r2SCAN+rVV10 predicts that monoclinic C10H15N3O5 (P21) has an electron effective mass mn* (density of states) of 9.9 m_0, a NC (300 K) of 7.8e+20 cm⁻³, an energy difference between the first and second conduction bands of 0.00 eV, an effective mass of holes of 7.5 m_0, a hole DOS effective mass of 5.9 m_0 and a Nv at 300 K of 3.6e+20 cm⁻³.
r2SCAN+rVV10 gives monoclinic NaCs2BAs2 (C2/m) an electron effective mass mn* (density of states) of 0.99 m_0, a NC (300 K) of 2.5e+19 cm⁻³, an energy difference between the first and second conduction bands of 0.54 eV, an effective mass of holes of 2.5 m_0, a hole DOS effective mass of 3.1 m_0 and a Nv at 300 K of 1.4e+20 cm⁻³.
r2SCAN+rVV10 gives trigonal Er2GeCl2 (P-3m1) an electron effective mass mn* (density of states) of 0.99 m_0, a NC (300 K) of 2.5e+19 cm⁻³, an energy difference between the first and second conduction bands of 2.46 eV, an effective mass of holes of 0.94 m_0, a hole DOS effective mass of 2.3 m_0 and a Nv at 300 K of 8.7e+19 cm⁻³.
r2SCAN+rVV10 predicts that orthorhombic Ba3GeS5 (Pnma) has an electron effective mass mn* (density of states) of 1.6 m_0, a NC (300 K) of 4.9e+19 cm⁻³, an energy difference between the first and second conduction bands of 0.00 eV, an effective mass of holes of 2.4 m_0, a hole DOS effective mass of 3.2 m_0 and a Nv at 300 K of 1.4e+20 cm⁻³.